Task: estimate the phonons alone in PBEsol, at 300 K result for hexagonal BaPtC3 (P6/mmm).
Answer: electronic mean free path ℓ at T = 300 K 32.7 nm

Task: estimate the r2SCAN result for orthorhombic Y2Cu2Cd (Cmmm).
Answer: lowest intraband plasma frequency over all polarization directions 2.97 eV, largest principal plasma frequency 5.14 eV, √⟨v_F²⟩ 5.28 10⁵ m/s, ρλ product 13.4 10⁻¹⁶ Ω m², (ρλ)_min (best transport axis) 10.4 10⁻¹⁶ Ω m² and resistivity × electron MFP, worst axis 28.0 10⁻¹⁶ Ω m²

Task: estimate the PBE result for orthorhombic TaRhPt2 (Pmmn) (element: Ta).
Answer: electric field gradient V_zz at the Ta site 7.96 10²¹ V/m², η_Q(Ta) 0.15, ¹⁸¹Ta quadrupolar coupling constant C_Q 610.23 MHz and highest nuclear quadrupole resonance (NQR) frequency of ¹⁸¹Ta 130.48 MHz

Task: estimate the r²SCAN+rVV10 with independent particles and HSE06's gap, at long wavelengths result for rhombohedral Na4BaP2 (R-3m).
Answer: static birefringence Δn (IPA) 0.118 and index of refraction n(λ → ∞) at the independent-particle level 2.66

Task: estimate the HSE06 result for monoclinic TlAuCl4 (thallium tetrachloroaurate) (C2/c).
Answer: calculated electronic band gap 2.41 eV

Q: What does r2SCAN give for BaSr2UN4 (Fmm2)?
A: The density ρ is 6.75 g/cm^3, the energy above the lowest-energy combination of other phases is 19 meV per atom and the cohesive energy (E_coh) is 4.99 eV/atom.

Q: What does PBEsol give for tetragonal V2IrB2 (P4/mbm) (wavelength: 633, thickness: 10)?
A: The C* value in CIELAB colour space is 3, the solar absorptance of a flat surface is 40 %, the daylight transmittance at a film thickness of 10 nm is 19 %, the energy width of the hyperbolic regime is 0.00 eV, the reflectance contrast between polarisations at 633 nm is 14 points and the volume-normalized absorption cross-section of a small spherical particle in water, averaged over λ = 400–700 nm is 10.3 μm² per μm³.

Task: estimate the r²SCAN+D4 result for orthorhombic NbNBr2 (Imm2).
Answer: magnetic moment per atom 0.00 μ_B/atom